{"formula": "reaction Mo(N(CH3)2)4* → Mo(CH3NCH2)(N(CH3)2)3* + H* on Mo(321) precovered with 5.4 CH3 per nm²", "case": "A = 1.67 nm²", "xc": "rev-vdW-DF2", "remark": "the layer rearranges into a higher form than its reference, and a lower one may exist; the search may have missed a lower arrangement of the layer", "TS C···H distance (bond cleavage) [Å]": 1.51, "rigid-slab imaginary frequency at the first-order saddle point, given as a positive number [cm-1]": 738, "net adsorbate charge at the transition state from Bader analysis [e]": -0.92, "zero-point vibrational energy correction to the forward reaction barrier [eV]": -0.20}
{"formula": "hydroxyl-covered monoclinic ZrO2(-111) with 4.5 bridged OH groups per nm²", "case": "band of the Hf-O stretch of O bonded to Hf and Zr (one mode per cell) at the reacting site after the step O-HfCl3* + H2O → O-HfCl2(OH)* + HCl (earlier: HfCl4 binds at O-H and loses Cl as HCl), simulation cell of 1.3 nm²", "xc": "DFT (PBEsol)", "remark": "not checked against measurements; the product may have lower forms; rough, from few k-points", "total in-plane IR intensity per cell (both components added) [km/mol]": 320}